Calculated properties

r²SCAN+rVV10 run on OH-terminated α-cristobalite SiO2(101) with 4.9 single Si-OH groups per nm², band of the antisymmetric Hf-Cl stretch of Cl bonded to Hf (mixed with the torsion of OH bonded to Si; one mode per cell) at the reacting site before the step O-HfCl3* + H2 → O-HfHCl2* + HCl (earlier: HfCl4 binds at O-H and loses Cl as HCl), slab model with a cell area of 1.6 nm² finished: mean length of the stretching bonds = 2.366 Å, Cartesian force constant between the bond's two atoms (along the bond) = 12.0 eV/Å²